Simulation summary

Calculations on P_i in 3C-silicon carbide in F-43m (q = +1) with r2SCAN + T-matrix (remark: not checked against measurements; the defect's scattering is probably a little low; a charged defect's resonance can depend on the cell's size) yield a lowest resonance frequency in phonon scattering from the phase shifts, including broad resonances of 5.2 THz.
Calculations on the gas-phase protolysis Ti(OH)Cl3 + H2O → Ti(OH)2Cl2 + HCl with ωB97X-D3(BJ) yield a length of the newly formed Ti–O bond in the first product of 1.77 Å, a Mayer bond order of the first product's new titanium–oxygen bond of 1.14, a Hirshfeld charge of Ti in the first product of 0.57 e, a H-Cl bond length in the second product (bond formed by the reaction) of 1.28 Å and a BO_Mayer(H–Cl) of the new bond in product 2 of 0.99.
Calculations on a free-standing (111) slab of polar orthorhombic (Pca21) ZrO2 with 6 cation layers (polar axis c, with 1 × (OH⁻ added on the positive face and H⁺ added on the negative face), doped with 1 Ti for Zr per 46 Å² cell, dopants in the middle layers) with r2SCAN on r2SCAN+rVV10 geometries (remark: not checked against measurements; sensitive to the arrangement of H; its sign can depend on which middle layer the dopants took) yield a Δ[E_vac(+P face) − E_vac(−P face)] on doping of 0.00 eV.
Calculations on a N_O-Cu_i pair in α-aluminum oxide in R-3c (charge +3, spin 3/2, about C1 symmetry, nucleus: Cu with 5 O at 1.91 to 1.98 Å, 1 N at 1.93 Å and 1 Al at 2.28 Å, part of the defect, 1.93 Å from the atom with the most spin) with r2SCAN on HSE06 geometries (remark: transition-metal guests' couplings missed their lab check; much of the isotropic part may be the PAW potential's error; the orbital term is left out, and may be large) yield an isotropic hyperfine coupling constant a_iso for ⁶³Cu of -166 MHz.
Calculations on the reaction O(surface) + 2 HBr(g) → 2 Br(surface) + H2O(g) on initially bare bixbyite Y2O3(111), after replacing 1.5 O per nm² by 2 Br each (1.94 nm² cell) with (RPA+rSE)@PBEsol//r2SCAN+rVV10 (remark: not checked against measurements; rSE may overbind here) yield a mean ΔE_rxn from zero up to this coverage of -3.61 eV.
With HSE06 on r2SCAN+rVV10 geometries, we obtain for Mg in place of Ga at the 180° domain wall on (11-20) in wurtzite GaN (the armchair inversion boundary, charge -1, one defect per 114 Å² of wall) (remark: not checked against measurements; uncorrected for its images' field, which can attract the wall) an E_bind (defect–wall, positive when attractive) of 0.026 eV and an absolute energy difference between the two domains of 0.000 eV.
With RPBE//rev-vdW-DF2, we obtain for the reaction Rh(EtCp)(chd)(g) + 9/2 CH3OH(g) → Rh(s) + 13/2 C2H4(g) + 9/2 HCHO(g) (chd: 1,3-cyclohexadiene) (remark: this method missed its lab check, putting depositions too far uphill) a ΔE_rxn (electronic) of 5.18 eV, a Gibbs free energy of reaction at 200 °C and 1 bar partial pressure of each gas of 0.03 eV, a Gibbs free energy of reaction at 300 °C and 1 bar partial pressure of each gas of -0.88 eV and a Gibbs free energy of reaction at 400 °C and 1 bar partial pressure of each gas of -1.78 eV.
With hybrid DFT (HSE06), we obtain for a Si vacancy near the interface of SiO2 on Si(111) (1.9 Å into the Si from interface 1, at a site bonded to 4 Si, Fermi level at the VBM of Si, against Si) (remark: one site in one model; a nearby site is lower; a lower state of another sort isn't counted; not checked against measurements) an E_form(q = 0) of 3.32 eV and an E_form(q = -1) of 4.38 eV.
With harmonic transition-state theory on rev-vdW-DF2, we obtain for the elementary step HCHO(ad) → HCO(ad) + H(ad) on acac-modified Mo(110) (ligand density 2.3 nm⁻²) (1.75 nm² cell, acac: acetylacetonate) (remark: this method missed its lab check on clean surfaces' barriers; the layer rearranges into a higher form than its reference, and a lower one may exist; the layer has a lower arrangement that the search missed) a log10 of the reverse rate coefficient in s⁻¹ per surface site at 300 °C, for unit coverages of the reacting species of 6.7.
With HISS, we obtain for As substituting for Ga near the pseudomorphic In0.5Ga0.5As/InP(001) interface (2.3 Å into the In0.5Ga0.5As from interface 1, site bonded to 4 As) (remark: one site in one model; shallow levels aren't counted) a stable defect charge at EF − EV = 0, with EV that of In0.5Ga0.5As of 2 e and a stable charge state for the Fermi level at the In0.5Ga0.5As conduction band minimum of 0.00 e.
With optB88-vdW//rev-vdW-DF2, we obtain for the reaction Sc(N(CH3)2)* + H* → Sc* + HN(CH3)2* on Sc/Si-terminated ScSi(010) (axes c < a < b) (remark: the same calculation in rev-vdW-DF2 missed its lab check; the saddle is only one stage's, and another may be higher; DFT didn't follow the whole path) an activation barrier from reactants adsorbed at infinite separation of 1.79 eV.
With r2SCAN+rVV10, we obtain for the band of the rock of NH2 bonded to Si (3 modes per cell) at the reacting site before the step N-H* + SiMe3(NMe2) → N-SiMe3* + HNMe2 on silicon (100)-(2×1) surface with one NH2 group and one hydrogen atom per dimer and the groups lined up on one side of the row (computational cell 1.2 nm² in area) (remark: not checked against measurements) an infrared intensity per cell for polarization perpendicular to the surface of 0.0 km/mol.
Calculations on a Zn atom (neighbours O at 1.84, 1.92 and 1.93 Å; nearest metal Zn at 2.79 Å; 2.15 Å from the defect) at an O vacancy (charge +2; the missing O was bonded to 2 In and 2 Zn; nearest metals Zn at 2.2 Å, In at 2.5 Å, Zn at 2.6 Å, In at 2.6 Å and Zn at 3.3 Å) in a-InZnO (In:Zn = 1:2) with HSE06 ΔSCF on r2SCAN geometries (remark: not checked against measurements; a learned potential made the glass; without the cell's charged background, about 0.2 eV higher per unit of positive charge) yield a Zn 2p core-level shift (CLS) from the mean Zn binding energy in the pristine film of 0.93 eV.
With r2SCAN+rVV10, we obtain for one H2O molecule in amorphous GeSe2 (at one cell's bottleneck, centred 1.84 Å from the nearest atom of the undisturbed glass, closest contact H to Se 2.30 Å) (remark: a learned potential made the glass; a lower path may be missing) a jump length across the barrier of 3.6 Å, a greatest start-to-end displacement of an atom of the glass matrix in the activated hop of 0.9 Å, a diffusion barrier of that individual hop from its less stable site, with coarser settings of 0.12 eV and a single-hop migration barrier from the deeper site (coarser settings) of 0.40 eV.
Calculations on a single N atom on free-standing monolayer 1H-WS2 with two S vacancies, one per face, as close together as possible with rev-vdW-DF2 on r2SCAN+rVV10 geometries (remark: r2SCAN+rVV10 missed the one such barrier measured; bonds of the sheet break open; partly strain, at r2SCAN+rVV10's lattice constant) yield an ETS for permeation (relative to the free atom) of -6.21 eV, an energy relative to ½ N2 at the transition state for passing through of -1.09 eV and a transition-state energy for passing through, relative to an adatom on the pristine sheet of -4.97 eV.
Calculations on P21/c HfO2 with 6.25% of the cations replaced by Sn (Hf30Sn2O64 SQS supercell, one configuration, matched to the polar phase's (111) plane at +2% biaxial strain, own lowest-energy orientation) with r2SCAN+rVV10 (remark: not checked against measurements) yield a ΔE vs. polar Pca21 film of -7.8 meV per formula unit.
Calculations on the reaction Sb (adatom) + P (top layer) → Sb (top layer) + P (adatom) (an adatom's exchange into the top layer) on adsorbate-free InP(110) (slab model with a 1.47 nm² lateral cell) with RPBE//r2SCAN+rVV10 (remark: not checked against measurements) yield a ΔE‡ of 0.95 eV and a reverse activation energy from an intermediate of 0.53 eV.
Calculations on acetylacetone (enol) adsorbed on bare IrO2(110) (coverage 0.83 per nm², reacted: split into C5H7O2 (on Ir) and H (on O), 1 C-H bond opened) with r2SCAN+rVV10 (remark: this method missed its lab check; the thin slab distorts; other products may be lower) yield an E_ads for reactive adsorption from the gas phase (negative if exothermic) of -4.42 eV.
With DFT (r2SCAN), we obtain for an O atom (bonded to 3 Ga; 2.88 Å from the defect) at an O vacancy (charge +2; the missing O was bonded to 3 Ga; nearest metals Ga at 1.4 Å, Ga at 2.2 Å, Ga at 2.4 Å, Ga at 3.4 Å and Ga at 3.5 Å) in a-InGaO (In:Ga = 1:5) (remark: not checked against measurements; a learned potential made the glass; the structure isn't a minimum in HSE06; includes a lasting rearrangement of the glass; without the cell's charged background, about 0.2 eV higher per unit of positive charge; with the core hole its sign may differ) an initial-state chemical shift of the O 1s binding energy from its mean in the defect-free film of -0.13 eV and an initial-state O 1s core-level shift (CLS) from the same atom's binding energy in the pristine structure of 0.09 eV.
Calculations on an O atom (in a molecule with no bond to the surface; bonded to H and Si; accepting an H bond from O, donating an H bond to O) of intact adsorbed SiMe3(OH) on SiO2 (amorphous, 4.1 surface OH per nm²) (adsorbed at a surface density of 0.69 × 10¹⁴ per cm²) with r2SCAN on r2SCAN+rVV10 geometries (remark: one small patch, and a learned potential made the glass; the surface is metastable, as it has a lower form) yield a ground-state QTAIM charge of O of -1.51 e, a Bader charge on core-ionised O, counting the hole's positive charge of -0.89 e and a Bader electrons gained by the adsorbate upon core-hole creation (overestimates the charge transfer) of 0.11.
Calculations on cation-codoped polar orthorhombic HfO2 containing Sc (12.5% of cation sites) and Mo (6.25% of cation sites) (zero stress, single Hf26Sc4Mo2O64 SQS, homogeneous polarization switching via Pbcm, O ions crossing the cation planes) with r2SCAN+rVV10 yield a saddle-point volume per cation site of 32.10 Å^3 and a calculated band gap (at the transition state) of 1.56 eV.
With RPBE on rescaled rev-vdW-DF2 geometries, we obtain for a substitutional rhodium impurity on a host site 2.2 Å below the stepped (211) face of iridium (remark: the same calculation in rev-vdW-DF2 missed its lab check on pure metals) a substitution energy of Rh for Ir relative to bulk Rh and bulk Ir of -0.12 eV and an energy change on moving the impurity to this site from an equivalent site 4.6 Å below the surface of -0.05 eV.
With LC-ωPBE-D3(BJ)/SMD//B3LYP-D4 with no outer waters, we obtain for the aqueous conversion of [LaF2(OH)(H2O)5] (distorted square antiprismatic, singlet) to [LaF2(OH)(H2O)2] (trigonal bipyramidal, singlet) (balanced by liquid water) (remark: not checked against measurements) a standard Gibbs free energy change at 25 °C of -34.1 kJ/mol.
With LDA on r2SCAN+rVV10 geometries, we obtain for a free-standing (101) slab of polar orthorhombic (Pca21) ZrO2 with 8 cation layers (polar c axis, 2 O replaced with F (2 F per O) on each face of a 37 Å² surface cell) (remark: not checked against measurements; includes the effect of the field from its faces' net charge; the bare film is only metastable; it may have no barrier to the lower form; only metastable) an E(products) − E(reactants) per O replaced by 2 F when the clean slab reacts with HF and liberates H2O of -2.580 eV.